Computed values

HSE06 on r2SCAN geometries gives an O atom (bonded to 2 In, 1 Ga and 1 Zn; 3.77 Å from the defect) at interstitial H (charge -1; as H on metal; nearest metals Zn at 1.8 Å, In at 1.9 Å, Zn at 2.7 Å, Ga at 2.7 Å and In at 2.8 Å) in amorphous InGaZnO₄ with a low mass density of 5.24 g cm⁻³ (remark: such values missed their lab check; a learned potential made the glass; usually not the lowest form at this charge; includes a lasting rearrangement of the glass) an oxygen-17 quadrupolar coupling C_Q of -2.35 MHz.